Simulation summary

Crystal	System	Method	Remark	Result
Si(111), with one H on each top Si atom, then modified (H replaced by I: 7.8 per nm²)	recoil ejection of I from the surface, kick along the outward normal to the I atom, which has 1 I-Si bond to the surface and is outermost, 1.15 nm² cell at 0 K	r2SCAN molecular dynamics	this method missed its lab check on differences between elements' cohesive energies	threshold energy for recoil ejection 3.18 eV; threshold recoil energy / frozen-atom removal energy 1.34
monoclinic ZrO$_2$($\bar{1}$11), initially bare, with O replaced by 2 Cl at 3.0 per nm²	recoil ejection of Zr from the surface, outward normal kick, Zr site with 4 Zr-O and 2 Zr-Cl bonds to the surface, 2.35 Å down from the uppermost atom, 1.33 nm² surface cell at 0 K	r2SCAN molecular dynamics	not checked against measurements; may be off, as the trajectory didn't conserve energy well; the free atom's calculated spin isn't the real one's; it probably has to squeeze past another atom	E$_{th}$ for ejection of Zr as ZrCl$_2$O 20.2 eV
reconstructed amorphous InGaZnO$_4$ with OH, then OH replaced by Cl at 3.4 per nm²	recoil ejection of Zn from the surface, outward normal kick, Zn site with 3 Zn-O and 1 Zn-Cl bonds to the surface, 1.79 Å down from the uppermost atom, 1.16 nm² surface cell at 0 K	r2SCAN molecular dynamics	not checked against measurements; it probably has to squeeze past another atom; a learned potential made the glass	E$_{th}$ for ejection of Zn as ZnO 14.2 eV
bare Co(0001)	recoil ejection of Co from the surface, kick 25° from the outward normal at a random open azimuth to the Co atom, which has 9 Co-Co bonds to the surface and is outermost, 0.63 nm² cell at 0 K	r2SCAN molecular dynamics	this method missed its lab check on differences between elements' cohesive energies; a weaker kick sends it skimming sideways, and might free it in the end	threshold energy for recoil ejection 7.69 eV; threshold recoil energy / frozen-atom removal energy 1.29
initially bare Cu(111), then modified (added H: 1.5 per nm²)	recoil ejection of H from the surface, kick along the outward normal to the H atom, which has 3 H-Cu bonds to the surface and is outermost, 0.66 nm² cell at 0 K	r2SCAN molecular dynamics	this method missed its lab check on differences between elements' cohesive energies	threshold energy for recoil ejection 2.65 eV; threshold recoil energy / frozen-atom removal energy 1.00